Simulation summary

Within PBEsol+DMFT, VGeAs (I4mm) is found to have a maximum dynamically screened moment of a d shell in the paramagnetic state of 0.248 Bohr magnetons, a maximum instantaneous local moment of a d shell of 1.889 Bohr magnetons and a quasiparticle mass renormalization of 1.257.